First-principles data

zincblende Si₀.₅Ge₀.₅, Ga incorporated on the Si sublattice neighboring a Ge vacancy, ordered-alloy cell, N↑ − N↓ equivalent to 0 μB with defect charge +1 and 1 μB with defect charge 0 by r²SCAN (remark: the same atoms are lower as another defect; one charge would lose its carrier to a band; this method missed its lab check) -> trap level E_t − E_v (1+/0) -0.03 eV, trap depth E_c − E_t (1+/0) 0.81 eV
ordered GeSe₀.₇₅S₀.₂₅ [P-1], Re incorporated on the Ge sublattice, ordered alloy, 2i site coordinated by 1 S and 2 Se, mean distance 2.53 Å by DD-RSH-CAM (remark: spin-orbit coupling matters here, and is left out; less sure for a partly filled d or f shell) -> trap level E_t − E_v (1+/0) 0.29 eV, trap depth E_c − E_t (1+/0) 1.12 eV, trap level E_t − E_v (0/1−) 0.65 eV, trap depth E_c − E_t (0/1−) 0.77 eV
Si, substitutional Bi atom neighboring interstitial Cl, spin magnetic moments of 1 and 0 μB in charge states +1 and 0, respectively by HISS (remark: it has rearranged away from the named sites; one charge is never the lowest (negative U); the pair isn't bound at some charges; this method missed its lab check) -> trap level E_t − E_v (1+/0) 0.66 eV, trap depth E_c − E_t (1+/0) 0.76 eV
α-Ga2O3 [R-3c], Ba on Ga's site by HSE (remark: the host's gap may be too narrow; not checked against measurements) -> trap level E_t − E_v (0/1−) 1.38 eV, trap depth E_c − E_t (0/1−) 3.26 eV
stibnite Sb₂S₃ [Pnma], Si incorporated on the S sublattice, substitutional on Wyckoff letter c (multiplicity 4), antimony coordination number 3, mean neighbour distance 2.75 Å by DD-RSH-CAM -> trap level E_t − E_v (4+/0) 1.22 eV, trap depth E_c − E_t (4+/0) 0.59 eV, trap level E_t − E_v (0/2−) 1.29 eV, trap depth E_c − E_t (0/2−) 0.52 eV
GaP, interstitial B by r2SCAN with HSE06 band edges (remark: a lower state may be missing; a charge may not be stable) -> trap level E_t − E_v (1+/0) 1.47 eV, trap depth E_c − E_t (1+/0) 0.79 eV, trap level E_t − E_v (0/1−) 1.47 eV, trap depth E_c − E_t (0/1−) 0.79 eV
zinc-blende AlAs [F-43m], Ni on Al's site, in its lowest form at each charge by r²SCAN (remark: not checked against measurements) -> trap level E_t − E_v (0/1−) 0.67 eV, pressure coefficient of the energy separation from the VBM up to the (0/-1) level 11 meV/GPa, pressure coefficient of the (0/-1) transition level relative to the conduction band, as depth below the CBM -31 meV/GPa
rutile GeO2 [P42/mnm], Fe on Ge's site, net spin 4 μB at charge 0 and 5 μB at charge -1, in a metastable form at charge 0 by r²SCAN (remark: a lower electronic state was found; this method missed its lab check) -> trap level E_t − E_v (0/1−) 0.83 eV, trap depth E_c − E_t (0/1−) 1.67 eV
ordered Mg₀.₇₅Cd₀.₂₅Te [P-43m], interstitial As, atomically ordered alloy by G₀W₀@r2SCAN + r2SCAN+rVV10 relaxation energies (remark: a lower state may be missing; the guest may have taken a host atom's site; spin-orbit coupling matters here, and is left out; an unsure finite-size correction; the host's gap may be too narrow; not converged with the cell's size; not checked against measurements) -> trap level E_t − E_v (3+/1+) 0.68 eV
Ga7AlAs8 [F-43m], Hf on Al's site, an ordered alloy by HSE (remark: spin-orbit coupling matters here, and is left out; less sure for a partly filled d or f shell; this method missed its lab check) -> trap level E_t − E_v (1+/0) 1.34 eV, trap depth E_c − E_t (1+/0) 0.14 eV
monoclinic HfO₂, Al incorporated on the Hf sublattice neighboring Ta incorporated on the Hf sublattice, lowest formation energy configuration for each q by HSE (remark: the pair may not be bound; its two charges lie on unlike sites or axes; not checked against measurements) -> trap level E_t − E_v (1−/2−) 5.37 eV, pressure coefficient of the energy separation from the VBM up to the (-1/-2) level 21 meV/GPa, pressure coefficient of the (-1/-2) transition level relative to the conduction band, as depth below the CBM -20 meV/GPa
4H-SiC, Al incorporated on the Si sublattice neighboring Al incorporated on the Si sublattice, at two h-type Si lattice sites, spin moment 1 μB in the -1 charge state and 0 μB in the -2 charge state by HSE (remark: the pair isn't bound at some charges) -> trap level E_t − E_v (1−/2−) 0.82 eV, trap depth E_c − E_t (1−/2−) 2.32 eV
GaAs, Ga-on-As antisite defect neighboring interstitial H, lowest formation energy configuration for each q by DD-r2SCAN -> trap level E_t − E_v (0/1−) 0.45 eV, pressure coefficient of the energy separation from the VBM up to the (0/-1) level -3 meV/GPa, pressure coefficient of the (0/-1) transition level relative to the conduction band, as depth below the CBM 116 meV/GPa
alpha-Al₂O₃, F incorporated on the O sublattice neighboring an O vacancy, total magnetic moment 0 μB for q = +1 and 1 μB for q = 0, metastable configuration at q = +1 by r²SCAN (remark: this method missed its lab check) -> trap level E_t − E_v (1+/0) 5.85 eV, trap depth E_c − E_t (1+/0) 1.30 eV
BiSbTe₃ [P2/m], Ba incorporated on the Bi sublattice, atomically ordered alloy by HSE06 + a hydrogenic model with r2SCAN's band mass (remark: an unsure finite-size correction; spin-orbit coupling matters here, and is left out; this method missed its lab check) -> trap level E_t − E_v (0/1−) 0.00 eV, trap depth E_c − E_t (0/1−) 0.63 eV
luzonite-type Ga₀.₇₅Al₀.₂₅As, interstitial Cu, atomically ordered alloy by HSE (remark: a lower state may be missing; the guest may have taken a host atom's site; less sure for a partly filled d or f shell; a charge may not be stable; this method missed its lab check) -> trap level E_t − E_v (1+/1−) 1.58 eV, trap depth E_c − E_t (1+/1−) 0.09 eV